First-principles data

interstitial nitrogen at the coincidence boundary between the (110) face of tetragonal MoSi2 and the Ti-terminated TiN(111) surface (one solute atom per 0.71 nm², matched at 4:9 surface cells, rotated by 0.1°, TiN strained by 0.9% and 0.6%) was studied in GGA-PBEsol (remark: the same calculation in r2SCAN missed its lab check; an idealized interface, with no sites tried inside the TiN; the conductor would break within itself first), where its Rice-Wang strengthening energy per solute atom (positive = strengthening, negative = embrittling), solute remaining on the TiN surface equals -1.84 eV.
the reaction AlCl3I* → AlCl2I* + Cl* on Al/Sc-terminated Al3Sc(111) was studied in rev-vdW-DF2 (remark: this method puts whole depositions too far uphill), where its ΔE of reaction with adsorbates at infinite separation equals -0.77 eV.
A recoiling Si atom in SiGe [F-43m] (bonded to 4 Ge, 144-atom cell at 0 K, kicked along [1 1 0.17], 28° from pointing at a bonded neighbour, on a line that passes 0.5 Å from the Si atom 3.9 Å ahead, one trajectory after a recoil of 22.6 eV) was studied in r2SCAN molecular dynamics, where its PKA displacement at t = 415.27 fs equals 4.96 Å, its PKA displacement at t = 622.54 fs equals 4.31 Å and its PKA displacement at t = 931.57 fs equals 4.26 Å.
Within GGA-PBEsol, Mg at the coincidence interface of Cu(111) with bcc Ta(110) (one solute atom per 0.78 nm², matched at 14:10 surface cells, rotated by 10.2°, Ta strained by 3.1% and -2.7%) (remark: the same calculation in r2SCAN missed its lab check; an idealized interface, with no sites tried inside the Ta; the conductor would break within itself first) is found to have a Δ(2γ_int) per solute atom in the Rice-Wang model, solute on the Cu fracture surface (negative = embrittling) of -0.44 eV.